First-principles data

Calculations on Lu2SbBi [R-3m] (at the lattice parameters of La2SbBi) with GGA-PBE yield a density of states N(E) averaged over approximately EF ± 0.2 eV of 0.136 states/eV per atom.

Calculations on Zr2HfN3 [P-3m1] with GGA-PBE yield an a of 3.233 Å, a unit cell dimension c of 15.89 Å, a D_calc of 9.304 g/cm3, a mean NN distance of 2.273 Å, a minimum first-shell coordination distance d_min of Hf of 2.249 Å and a first-shell Hf bond distance (max.) of 2.258 Å.

With GGA-PBEsol, we obtain for CsCl-type RbI an orientationally averaged electronic relative permittivity εr,∞ of 3.372, a long-wavelength index of refraction (isotropic average) of 1.836 and an optical birefringence (extraordinary minus ordinary) of 0.000. Measurements on RbI (Fm-3m) find an electronic permittivity of 2.58 (squared refractive index extrapolated from visible to infinite wavelength). Measurements on RbI (cubic, Fm-3m) find a refractive index of 1.6474 (at 589 nm, 298 K).

With GGA-PBEsol, we obtain for NbRuSr2O6 [P4/mmm] an a of 3.984 Å, a unit cell dimension c of 7.878 Å, a D_calc of 6.178 g/cm3 and a mean NN distance of 2.115 Å.

With GGA-PBE, we obtain for SnCu3Ag3Sb [Pmm2] (under biaxial strain of +2% in the (001) plane, other dimensions fixed) a density of states N(E) averaged over approximately EF ± 0.2 eV of 0.222 states/eV per atom.

With PBE0, we obtain for In2AlPAs2 [I-4m2] a calculated min. direct gap of 1.743 eV.

With r²SCAN, we obtain for SnSiGeO6 [P1] (-4.5% isotropic strain within the (001) plane) a volume per atom of 13.4 Å3/atom.

With r²SCAN, we obtain for Sn3GeSe4 [Cm] (remark: doubtful: it includes the strain energy of another functional's geometry) a formation energy from the elements of -0.34 eV/atom.